r²SCAN run on TiNbVO6 in Pc finished: volumetric mass density = 4.89 g/cc, E_compound − E_competing phases = 7 meV atom⁻¹, E_coh = 6.61 eV/atom
HSE06 run on tetragonal BiOI in P4/nmm finished: calculated energy band gap = 2.33 eV [expt.: band gap = 1.79 eV (matlockite (PbFCl) type)]
r²SCAN run on SrPt4P6 in C2/c, #15 finished: total magnetic moment per atom = 0.00 Bohr magnetons per atom
r²SCAN run on ZrTi3N3(31-1) surface in Cm, #8 finished: surface formation energy = 1.64 J/m2
PBEsol run on NbP2 in C2/m, (20-1) surface finished: surface formation energy = 1.57 J/m2
r²SCAN run on CePtSn in F-43m, #216 finished: elastic shear modulus = 38 GPa, E-modulus = 101 GPa
r2SCAN+rVV10 run on HgAl2Te4 in Pc, #7 finished: ΔEf = -0.45 eV/atom
r²SCAN run on Be3WN4(110) surface in P-43m, #215 finished: surface formation energy = 2.25 J/m2
r²SCAN run on NdAl(BO3)2 in R-3 finished: maximum zone-center phonon frequency without the nonanalytic correction = 1270 1/cm, absolute Raman efficiency of the dominant line at wavenumbers greater than 50 cm⁻¹ = 16.2 10⁻⁹ per cm and steradian, area fraction of the strongest peak in the Raman spectrum = 21 %, differential Raman cross-section per unit volume summed over all non-LO lines above 50 cm⁻¹ = 78.0 10⁻⁹ per cm and steradian
rev-vdW-DF2 run on SbAs9Cl26 in P-1, #2 finished: mean atomic volume = 29.0 Å^3/atom
r²SCAN run on LiCu2S2(111) surface in I-42d, #122 finished: surface formation energy = 0.46 J/m2
r²SCAN run on Li2O(110) surface in P42/mnm, #136 finished: ionization potential (IP) = 3.32 eV
r²SCAN run on Sr4TlPb3 in Im-3m, #229 finished: second-highest principal plasma energy divided by the highest = 1, fraction of incident solar radiation absorbed by a flat surface = 29 %, visible light transmission (VLT) at 10 nm film thickness = 58 %, plasmonic quality factor −ε1/ε2 at 800 nm = 1.76, reflectivity at 800 nm = 80 %, polarization-dependent reflectance difference (800 nm) = 0 points
r²SCAN run on MnIn2O4 in Fd-3m finished: bulk modulus B0 = 150 GPa
r2SCAN+rVV10, from the optical spectrum run on ThTe in Fm-3m, #225 finished: ħω_p (Drude) = 5.30 eV
r²SCAN run on LiAgCdSnSe4 in I-4, temperature: 300 finished: LTC in the direction of easiest heat flow at room temperature from the phonon Boltzmann equation at the r2SCAN level = 1.48 W/(m K), isotope-pure κph at room temperature, averaged over directions (BTE, r2SCAN) = 1.40 W/(m K), four-phonon contribution to the total scattering rate of heat-carrying phonons at room temperature (r2SCAN) = 32 %, thermal-conductivity-weighted median phonon mean free path at room temperature from r2SCAN BTE calculations = 48.4 nm, κph,a (300 K, r2SCAN BTE) = 1.34 W/(m K), κL along b at room temperature (r2SCAN, phonon BTE) = 1.34 W/(m K)